Computed values

formula  symmetry  system  theory  work function φ [eV]
BIr₆Sc₂  Fm-3m, No. 225  (311) face  r²SCAN  4.47
Heusler MnRh₂Sn  Fm-3m, No. 225  (221) face  r²SCAN  4.26
PtSrZn  Pnma, No. 62  (100) face  r²SCAN  2.27
Co4Ru3  I4/mmm  (105) surface  r²SCAN  4.84